| Formula | Case | Method | Remark | Result |
|---|---|---|---|---|
| B/P co-doped amorphous silica (3 B and 2 P per 14 Si, Si28B6P4O75 supercell) | reaction P-O + H2 → P-H + H-O of one molecule with one P-O bond, at one 1.57 Å bond picked for a low product, with the attacked P bonded to 4 O, and the leaving O to 1 P and 1 Si at an angle of 163° to the bond, in the product | r2SCAN+rVV10 | the glass is a bond-switching model | Bader charge of the attacked P 3.49 e; Bader charge of the leaving O -1.50 e; Bader charge of the molecule's attacking H -0.48 e; Bader charge of the transferred H 0.69 e |
| P-doped silica glass (PSG, atomic P/Si = 1/8, Si32P4O74 supercell) | reaction P=O + H2O → P(OH)-OH of one molecule with one P=O bond, at one 1.45 Å bond picked for a low transition state and for a low product, with the attacked P bonded to 4 O, and the double bond's O to 1 P, before the molecule comes | r2SCAN+rVV10 | the glass is a bond-switching model | Bader charge of the attacked P 3.76 e; Bader charge of the double bond's O -1.44 e |